Task: estimate the LDA result for RuCoAl [No. 63].
Answer: atomic volume 12.2 A^3/atom

Task: estimate the MS1 result for RbCd4P2As [No. 123].
Answer: atomic volume 26.4 A^3/atom